Calculated properties

## VN (P63/mmc), (10-14) surface
DFT (r2SCAN) results
work function: 3.6 eV
expt.: VN (Fm-3m): work function = 3.56 eV

## Mn5Si3C(10-12) surface (#193)
DFT (r2SCAN) results
work function: 4.1 eV

## Fe6MoTi2(11-20) surface (#164)
DFT (r2SCAN) results
work function: 4.6 eV

## MAB phase AlMn2B2(101) surface
DFT (r2SCAN) results
work function: 4.8 eV